When the reactant complex of the gas-phase ligand exchange MoH2Cp2 + Al(N(CH3)2)3 → MoH(N(CH3)2)Cp2 + AlH(N(CH3)2)2 (singlet) is calculated with PBE0-D3(BJ)//ωB97X-D3(BJ) (remark: not checked against measurements), the enthalpy at 298 K relative to the separated reactants is -60.8 kJ/mol.

When the reactant complex of the gas-phase ligand exchange Ti(N(CH3)2)2Cl2 + AlH3 → TiH(N(CH3)2)2Cl + AlH2Cl (singlet) is calculated with ωB97M-V//ωB97X-D3(BJ) (remark: not checked against measurements), the enthalpy at 298 K relative to the separated reactants is -129.4 kJ/mol.

We ran PBE0-D3(BJ)//ωB97X-D3(BJ) on the reactant complex of the gas-phase ligand exchange YCp3 + Al(CH3)3 → Y(CH3)Cp2 + Al(CH3)2Cp (singlet) (remark: not checked against measurements) and found that its enthalpy at 298 K relative to the separated reactants is -43.2 kJ/mol.

When an intermediate of the gas-phase ligand exchange WOCl4 + Ga(CH3)3 → WO(CH3)Cl3 + Ga(CH3)2Cl (singlet, with both the old and the new bonds) is calculated with PBE0-D3(BJ)//ωB97X-D3(BJ) (remark: not checked against measurements), the enthalpy at 298 K relative to the separated reactants is -15.0 kJ/mol.

We ran ωB97M-V//ωB97X-D3(BJ) on the complex of In(SiCl3)(CH3)2 with SiCl3CH3 resulting from gas-phase silyl group transfer between In(CH3)3 and Si2Cl6 (singlet) (remark: not checked against measurements) and found that its enthalpy at 298 K relative to the separated reactants is -114.8 kJ/mol.

When the reactant-side complex (gas-phase ligand exchange, WH3Br2 + BH3 → WH4Br + BH2Br) (doublet) is calculated with PBE0-D3(BJ)//ωB97X-D3(BJ) (remark: not checked against measurements; strong spin-orbit coupling is left out), the enthalpy at 298 K relative to the separated reactants is -173.8 kJ/mol.

We ran r2SCAN-D4//ωB97X-D3(BJ) on the reactant-side complex (gas-phase ligand exchange, GaH2F + BH3 → GaH3 + BH2F) (singlet) (remark: not checked against measurements) and found that its enthalpy at 298 K relative to the separated reactants is -141.3 kJ/mol.

We ran PW6B95-D3(BJ)//ωB97X-D3(BJ) on the reactant complex of the gas-phase insertion Pt(MeCp)(CH3)3 + SiHCl → Pt(SiHClCH3)(MeCp)(CH3)2 (singlet) (remark: not checked against measurements) and found that its enthalpy at 298 K relative to the separated reactants is -37.3 kJ/mol.